Within PBEsol, Rb<sub>2</sub>FeRuO<sub>6</sub> in #160 is found to have a density of states within about 0.4 eV of the Fermi level of 0.295 states/eV per atom, a spin polarisation near the Fermi level of -13.75 %, a shear modulus (Hill average) of 36.09 GPa, a Young's modulus (Hill average) of 91.61 GPa, a highest zone-centre vibration of the computed cell of 693.0 cm⁻¹ and a largest spin moment on one atom of 1.121 μB.
Within r2SCAN, K<sub>2</sub>AgAuH<sub>6</sub> in #139 is found to have a formation energy of -0.17 eV/atom.
Pb<sub>5</sub>HgS<sub>6</sub> in #164 was studied in PBEsol, where its volume equals 24.7 Å³/atom.
In<sub>2</sub>Al<sub>3</sub>As<sub>2</sub>Sb<sub>3</sub> in #160 (on the lattice of In2Ga3As2Sb3) was studied in PBEsol, where its lowest optical phonon at the zone centre (negative if imaginary) equals 29.49 cm⁻¹.